| formula | symmetry | theory | volume [Å³/atom] |
|---|---|---|---|
| S5SrZn4 | P213, no. 198 | r²SCAN+rVV10 | 20.8 |
| In2S | R-3m, no. 166 | r²SCAN+rVV10 | 24.6 |
| CoNi2OsRhIr2Pt3 | P4mm | r²SCAN | 13.6 |
| Ba26NO26Tm | Fm-3m, no. 225 | r²SCAN0 | 20.7 |
| B6Li | Pm-3m, no. 221 | r²SCAN | 10.1 |
| Pb3SSe2 | Cmcm, no. 63 | r²SCAN+rVV10 | 27.6 |
| Ba3Sr2Sn4O13 | P4/mmm | r²SCAN+rVV10 | 14.2 |
| B4Fe3V | Pmmn, no. 59 | r²SCAN | 8.3 |
| Mg32S6Se25Te | P-6m2, no. 187 | GGA-PBEsol | 19.9 |
| Ni4Sn3Zr3 | I-4m2, no. 119 | r²SCAN | 17.6 |
| AlGePt14 | P4/mmm, no. 123 | r²SCAN | 15.2 |
| Nb7V8O28(PO4) | P1 | r²SCAN+U | 10.8 |